First-principles data

- CuC4N2H4Cl2 [C2/m], (001) surface, ending in Cl over 2 H: r²SCAN+rVV10 energy of filled surface states above the top of the valence band 0.29 eV, directionally averaged tensile surface stress 0.1 N/m
- CuZn2(AsO4)2 [P-1], (011)-oriented surface, terminated by Zn over O: r²SCAN energy of filled surface states above the top of the valence band 0.19 eV, directionally averaged tensile surface stress -1.2 N/m
- In4GeS4 [Pa-3], (110)-oriented surface, terminated by a half layer of In2Ge2S2 over In: r²SCAN energy of filled surface states above the top of the valence band 0.37 eV, directionally averaged tensile surface stress 0.1 N/m
- pyrochlore La2Hf2O7 [Fd-3m], (110) surface, ending in half a plane of LaHf over 2 O: r²SCAN energy of filled surface states above the top of the valence band 0.36 eV, depth of empty surface states below the conduction band minimum 2.68 eV, directionally averaged tensile surface stress -1.3 N/m
- CsFe2Se3 [Cmcm], (130)-oriented surface, terminated by Se over Se: r²SCAN+rVV10 energy of filled surface states above the top of the valence band 0.38 eV, directionally averaged tensile surface stress 0.0 N/m
- Ba2NiRhO6 [Fm-3m], (111)-oriented surface, terminated by a half layer of Ni over BaO3: r²SCAN+U energy of filled surface states above the top of the valence band 0.15 eV, directionally averaged tensile surface stress -0.7 N/m
- Ga(SO4)F [C2/c], (001) surface, ending in half a plane of Ga over O: r²SCAN energy of filled surface states above the top of the valence band 0.61 eV, directionally averaged tensile surface stress -0.8 N/m
- Ba2CaV2O8 [R-3m], (01-15) surface, ending in O over 2 O, O and Ba2CaV2: r²SCAN energy of filled surface states above the top of the valence band 0.29 eV, directionally averaged tensile surface stress 1.0 N/m
- Ca2Sn3O8 [C2/m], (110)-oriented surface, terminated by O over O and Ca: r²SCAN energy of filled surface states above the top of the valence band 0.70 eV, directionally averaged tensile surface stress 0.7 N/m
- C18H6Ca3O12 [R-3], (0001)-oriented surface, terminated by Ca over 3 O: r²SCAN+rVV10 energy of filled surface states above the top of the valence band 0.78 eV, depth of empty surface states below the conduction band minimum 0.15 eV, directionally averaged tensile surface stress -1.5 N/m
- CaCTeO5 [Pbca], (111)-oriented surface, terminated by O over 3 O: r²SCAN energy of filled surface states above the top of the valence band 0.37 eV, depth of empty surface states below the conduction band minimum 0.40 eV, directionally averaged tensile surface stress 0.1 N/m
- Li2CuW2O8 [P-1], (12-2)-oriented surface, terminated by O (out of LiO4) over LiO4, CuW2, LiO3 (out of LiO4) and LiO4: r²SCAN energy of filled surface states above the top of the valence band 0.33 eV, depth of empty surface states below the conduction band minimum 0.50 eV, directionally averaged tensile surface stress 1.7 N/m